Calculated properties

amorphous indium-zinc oxide (1:3 In:Zn), O atom (bonded to 1 In and 3 Zn; 2.49 Å from the defect) at an O vacancy with one H 3.0 Å away (charge -1; as H on metal; the missing O was bonded to 1 In and 3 Zn; the metals nearest to the vacant site are Zn at 1.4 Å, Zn at 1.5 Å, In at 2.1 Å, Zn at 2.5 Å and Zn at 3.2 Å); r²SCAN (remark: not checked against measurements; a learned potential made the glass; it may ionize in a larger cell; metals trap two of the electrons, and in HSE06 such forms are almost never as stable as charge +1; without the cell's charged background, about 0.2 eV higher per unit of positive charge; with the core hole its sign may differ); initial-state O 1s binding-energy shift (relative to its element's mean in the defect-free film) 0.09 eV; initial-state O 1s binding-energy shift (relative to the same atom without the defect) -0.36 eV
amorphous In-Zn oxide (In:Zn = 1:2), O atom (bonded to 1 In and 3 Zn; 2.94 Å from the defect) at an O vacancy with one H 2.9 Å away (charge -1; as H on metal; the missing O was bonded to 1 In and 3 Zn; the metals nearest to the vacant site are Zn at 1.5 Å, Zn at 1.6 Å, Zn at 1.9 Å, In at 2.7 Å and In at 2.9 Å); r²SCAN (remark: not checked against measurements; a learned potential made the glass; metals trap two of the electrons, and in HSE06 such forms are almost never as stable as charge +1; without the cell's charged background, about 0.2 eV higher per unit of positive charge; with the core hole its sign may differ); initial-state O 1s binding-energy shift (relative to its element's mean in the defect-free film) 0.35 eV; initial-state O 1s binding-energy shift (relative to the same atom without the defect) 0.10 eV
amorphous indium gallium zinc oxide with an atomic ratio of In:Ga:Zn = 3:2:1, O atom (bonded to 3 In and 1 Zn; 3.23 Å from the defect) at an O vacancy (charge 0; the missing O was bonded to 3 In; nearest metals In at 1.7 Å, In at 2.0 Å, In at 2.3 Å, Ga at 3.0 Å and Ga at 3.5 Å); r²SCAN (remark: not checked against measurements; a learned potential made the glass; with the core hole its sign may differ); initial-state O 1s binding-energy shift (relative to its element's mean in the defect-free film) 0.32 eV; initial-state O 1s binding-energy shift (relative to the same atom without the defect) 0.07 eV
amorphous indium gallium zinc oxide with an atomic ratio of In:Ga:Zn = 3:1:1, O atom (bonded to 4 In; 2.68 Å from the defect) at an O vacancy with one H 3.9 Å away (charge +1; as H on metal; the missing O was bonded to 1 In and 3 Zn; the metals nearest to the vacant site are Zn at 2.0 Å, Zn at 2.1 Å, Zn at 2.4 Å, In at 2.5 Å and In at 3.0 Å); r²SCAN (remark: not checked against measurements; a learned potential made the glass; without the cell's charged background, about 0.2 eV higher per unit of positive charge; with the core hole its sign may differ); initial-state O 1s binding-energy shift (relative to its element's mean in the defect-free film) 0.29 eV; initial-state O 1s binding-energy shift (relative to the same atom without the defect) 0.04 eV
amorphous In-Ga-Zn oxide (In:Ga:Zn = 1:3:6), O atom (bonded to 2 Ga and 1 Zn; 3.02 Å from the defect) at an O vacancy (charge +2; the missing O was bonded to 4 Zn; nearest metals Zn at 2.4 Å, Zn at 2.8 Å, Zn at 3.0 Å, Zn at 3.1 Å and Ga at 3.6 Å); r²SCAN (remark: not checked against measurements; a learned potential made the glass; includes a lasting rearrangement of the glass; without the cell's charged background, about 0.2 eV higher per unit of positive charge; with the core hole its sign may differ); initial-state O 1s binding-energy shift (relative to its element's mean in the defect-free film) 0.37 eV; initial-state O 1s binding-energy shift (relative to the same atom without the defect) 0.10 eV
amorphous indium gallium zinc oxide with an atomic ratio of In:Ga:Zn = 1:4:1, O atom (bonded to 2 In and 1 Ga; to 1 In, 1 Ga and 1 Zn without the defect; 1.93 Å from the defect) at an O vacancy (charge +2; the missing O was bonded to 1 In and 2 Ga; nearest metals In at 1.8 Å, Ga at 2.2 Å, Ga at 2.5 Å, In at 3.2 Å and Ga at 3.5 Å); r²SCAN (remark: not checked against measurements; a learned potential made the glass; includes a lasting rearrangement of the glass; without the cell's charged background, about 0.2 eV higher per unit of positive charge; with the core hole its sign may differ); initial-state O 1s binding-energy shift (relative to its element's mean in the defect-free film) -0.04 eV; initial-state O 1s binding-energy shift (relative to the same atom without the defect) 0.26 eV
amorphous In-Zn oxide (In:Zn = 2:1), O atom (bonded to 1 In and 3 Zn; 3.69 Å from the defect) at interstitial H (charge -1; as a hydroxyl; nearest metals Zn at 2.2 Å, In at 2.3 Å, In at 2.4 Å, In at 2.6 Å and Zn at 2.7 Å); r²SCAN (remark: not checked against measurements; a learned potential made the glass; it may ionize in a larger cell; metals trap two of the electrons, and in HSE06 such forms are almost never as stable as charge +1; includes a lasting rearrangement of the glass; without the cell's charged background, about 0.2 eV higher per unit of positive charge; with the core hole its sign may differ); initial-state O 1s binding-energy shift (relative to its element's mean in the defect-free film) 0.51 eV; initial-state O 1s binding-energy shift (relative to the same atom without the defect) -0.01 eV
amorphous In-Zn oxide (In:Zn = 1:1), O atom (bonded to 4 In; 2.54 Å from the defect) at an O vacancy with one H 2.0 Å away (charge -1; as H on metal; the missing O was bonded to 3 In and 1 Zn; the metals nearest to the vacant site are Zn at 1.5 Å, In at 2.0 Å, In at 2.3 Å, In at 2.8 Å and In at 3.0 Å); r²SCAN (remark: not checked against measurements; a learned potential made the glass; it may ionize in a larger cell; metals trap two of the electrons, and in HSE06 such forms are almost never as stable as charge +1; without the cell's charged background, about 0.2 eV higher per unit of positive charge; with the core hole its sign may differ); initial-state O 1s binding-energy shift (relative to its element's mean in the defect-free film) 0.17 eV; initial-state O 1s binding-energy shift (relative to the same atom without the defect) -0.21 eV